Calculated properties

With PBEsol+D3(BJ), we obtain for a 2D sheet of BiSbTe₃ (biaxial strain ε_∥ = +1.6%) a VBM depth below vacuum of 5.08 eV.
With PET-OMAD-S (machine-learned potential), we obtain for ordered Hg₀.₅Zn₀.₅Te (R3̄m, rhombohedral) a volume per atom of 24.8 Å³/atom.
Calculations on intermetallic AuCuSn₂ (P3̄m1, trigonal) (ε = -3.6% along [0001], all other strain components zero) with TPSS yield a mean density of states in a window of roughly ±0.2 eV centred on E_F of 0.303 states/eV per atom and an average Fermi velocity of 11.85 10⁵ m/s.
With PBEsol, we obtain for ordered MgS₀.₂₅Se₀.₂₅Te₀.₅ (Amm2, orthorhombic) a m_h* (harmonic average over directions) of 0.443 m_0 and a relative energy vs. Pmm2 ordering of 4.665 meV per atom.
Calculations on Ga₂InP₂As (P3m1, trigonal) with PBEsol yield a VRH shear modulus G of 39.84 GPa, a Young's modulus (Voigt–Reuss–Hill average) of 100.8 GPa, a c11 of 128.5 GPa, a c12 of 42.87 GPa and a c13 of 38.07 GPa.
With PBE+D3(BJ), we obtain for InTaCl8 (P2) (remark: doubtful) a conduction-band effective mass of 2.19 m_0.
With PBEsol, we obtain for silver oxide (AgO) (P2₁/c, monoclinic) a unit-cell parameter a of 5.710 Å, a cell length b of 3.539 Å, a cell length c of 5.508 Å, a mass density of 7.750 g cm⁻³, an average nearest-neighbor distance of 2.042 Å and a β (conventional cell) of 107.5 degrees. As measured, AgO (P21/c) has a density of 7.4 g/cm³ (pycnometer).
Calculations on zinc-blende SiGe (F-43m) (+1% biaxial strain in the (001) plane) with GFN1-xTB (tight binding) yield a volume per atom of 23.4 Å³/atom.